HSE06 on r2SCAN geometries predicts that V-doped 4H-SiC (P6₃mc, 1.56% of Si sites substituted, 7.6×10²⁰ cm⁻³) (periodic array of neutral dopants, site beside 4 C (quasi-cubic), at the undoped r2SCAN lattice, site symmetry m, no spin-orbit coupling) (remark: not checked against measurements; another form is close in energy, and other methods may prefer it; one dopant per cell can't show mixed charge states) has a free carriers per dopant in the host bands of 0.00.